Task: estimate the harmonic transition-state theory on RPBE//rev-vdW-DF2 result for the surface reaction CO₂(a) → CO(a) + O(a) on the Si termination of hexagonal MoSi₂(101̄1) (remark: the reactant is unbound in this method, so this means little).
Answer: log10 of the forward rate constant in s⁻¹ (200 °C) 11.9, log10 of the forward rate constant in s⁻¹ (300 °C) 12.4 and log10 of the forward rate constant in s⁻¹ (400 °C) 12.7

Task: estimate the r2SCAN+rVV10 result for the reaction O-H* + O-SiPh(OMe)2* → (O)2SiPh(OMe)* + MeOH (later ligand exchange; following O-H* + SiPh(OMe)3 → O-SiPh(OMe)2* + MeOH; the grafted Si is bonded to one O of the surface) on amorphous SiO₂ with 4.1×10¹⁴ OH/cm² (periodic surface cell, 1.45 nm²) (remark: one patch of a glass that a learned potential made).
Answer: H-O distance at the transition state (a bond that the reaction forms) 1.10 Å, Si-O distance at the transition state (a bond that the reaction forms) 2.20 Å, O-H distance at the transition state (a bond that the reaction breaks) 1.33 Å, Si-O distance at the transition state (a bond that the reaction breaks) 1.81 Å and lower bound on the transition state's imaginary frequency 515 cm-1

Q: What does r2SCAN-D4/SMD//B3LYP-D4 give for the aqueous cleavage of the Si-N bond of Si(SiH3)(NH2)2-NHSiH3 (a cluster model of silicon-rich nitride) by HF2⁻ (associative pathway, 3 additional explicit waters, etchant concentration 1 mol/L) (remark: this method missed its lab check; the change with temperature is unreliable; probably overstates the barrier, as another protonated group would leave first; ωB97M-V's Si-N barriers are far below those from measured etch rates)?
A: The log10 of the Eyring rate per bond in s⁻¹ (80 °C, 1 mol/L of etchant) is 2.3.

Q: What does transition-state theory on r2SCAN+rVV10 give for the etch step *Ag + *Cl → AgCl(g) (the Ag is an adatom, and takes Cl from the terrace) on Ag(111) at a terrace loading of 0.9 Cl/nm² (1.15 nm^2 surface supercell) (remark: not checked against measurements; the products lie above the transition state; the saddle may be that of another motion)?
A: The log10 of the rate constant of crossing the barrier in s⁻¹ (25 °C) is 10.9, the log10 of the rate constant of crossing the barrier in s⁻¹ (250 °C) is 11.5 and the log10 of the rate constant of crossing the barrier in s⁻¹ (600 °C) is 11.9.

Task: estimate the r2SCAN with HSE06 band edges + a polaron self-interaction correction result for Pt_In in indium gallium zinc oxide (#160) (remark: such peaks were too low in GaN).
Answer: emission peak if radiative (hole capture at charge 0) 1.38 eV

Q: What does scalar-relativistic LDA give for a two-atom system of uncharged Li and Sc in free space (lowest-lying state found, central collision (b = 0), energy in the centre-of-mass frame) (remark: not checked against measurements)?
A: The distance of closest approach (at 1000 eV) is 0.2507 Å and the distance of closest approach (at 3000 eV) is 0.1352 Å.

Task: estimate the r2SCAN ΔSCF on r2SCAN+rVV10 geometries result for a surface Co atom (bonded to 7 Si, and to Zr of the adsorbate; 0.4 Å below the adsorbate-free surface's top heavy atom) beside intact adsorbed ZrCl4 on pristine CoSi₂(111) terminated by a complete Si–Co–Si triple layer (adsorption density 0.91 nm⁻²) (remark: its lab check passed, but had no case like this; its calibration, in a metal, may not carry over; at best metastable, as a reacted form is lower).
Answer: core-level Co 2p3/2 binding energy (from the Fermi level, calibrated to one measured line) 778.71 eV

Q: What does DFT (r2SCAN) give for Al₀.₇₅Sc₀.₂₅N in the layered hexagonal phase constrained flat, with anion-site O at 6.25% and compensating cation vacancies at 2.08% of cation sites (stress-free, Al₃₅Sc₁₂N₄₅O₃ SQS supercell, one configuration) (remark: not checked against measurements)?
A: The lattice constant a is 3.400 Å and the lattice constant c is 4.244 Å.

Q: What does DFT (PBEsol) give for off-center F on the Mo site in trimolybdenum silicide (#223) (remark: not checked against measurements)?
A: The formation energy relative to that of F's most stable site (extreme Mo-rich limit, where a native defect costs no energy) is 0.84 eV, the formation energy relative to that of F's most stable site (extreme Si-rich limit, where a native defect costs no energy) is 0.00 eV and the formation energy relative to that of F's most stable site (chemical potentials midway between their two extremes) is 0.00 eV.

Q: What does PBEsol (partly with r2SCAN force constants) + T-matrix and Boltzmann transport give for Pb_Si in diamond cubic silicon (#227) (neutral, defect concentration 1 × 10²⁰ cm⁻³) (remark: the same calculation in r2SCAN missed its lab check)?
A: The lattice thermal conductivity at 200 K is 67.3 W/(m K), the lattice thermal conductivity at 400 K is 41.6 W/(m K) and the lattice thermal conductivity at 600 K is 30.2 W/(m K).

Task: estimate the transition-state theory on r2SCAN-D4//PBE0-D3(BJ) result for the gas-phase reaction AlH2Et → AlH3 + C2H4 (remark: not checked against measurements; the saddle lies below the separated products).
Answer: log10 of the high-pressure rate constant in s⁻¹ (200 °C) 1.0, log10 of the high-pressure rate constant in s⁻¹ (300 °C) 3.0 and log10 of the high-pressure rate constant in s⁻¹ (400 °C) 4.4

Q: What does DFT-LDA give for a rock-salt MgO supercell with 2 of its 16 Mg atoms replaced by Be (one quasi-random cell, (111) film clamped to the lattice of TiN, space group P1, pseudocubic axes a ≤ b ≤ c, single domain at 0 K and fixed strain) (remark: not checked against measurements; r2SCAN+rVV10 misses the rise in permittivity seen in real (Be,Mg)O films)?
A: The permittivity between fields of ±1 MV/cm (normal to the film) is 9.77, the polarization induced by 1 MV/cm (normal to the film) is 0.78 μC/cm² and the energy density stored at 1 MV/cm (normal to the film) is 0.39 J/cm³.

Task: estimate the LAK result for Zr2CuSi4 (Cmcm) (r2SCAN structure, axes c < a < b).
Answer: mean Fermi velocity 5.67 ×10⁵ m/s

Q: What does r2SCAN with semicore states give for a Ga atom (bonded to 4 O at 1.82 to 1.91 Å) in amorphous 5:1:3 indium-gallium-zinc oxide (melt-quench model no. 4, without defects) (remark: such values missed their lab check; a learned potential made the glass)?
A: The quadrupole coupling C_Q of ⁷¹Ga is 16.0 MHz.

Task: estimate the RPBE on r2SCAN+rVV10 geometries result for isolated Zn atom on substrate-free 1T-ZrS₂ single layer with a cross-layer S vacancy pair on nearest-neighbour top and bottom sites (remark: not checked against measurements; the empty opening is metastable).
Answer: barrier to pass through the sheet from where it lands 0.96 eV

Task: estimate the DFT (r2SCAN) result for W solute at the Σ19 (116)/[11̄0] symmetrical tilt grain boundary of bcc Mo (solute on the Mo site 3.8 Å away from the interface plane, boundary area of 0.61 nm² per solute atom) (remark: this method missed its lab check).
Answer: segregation energy from a substitutional site in bulk Mo (negative if bound) 0.00 eV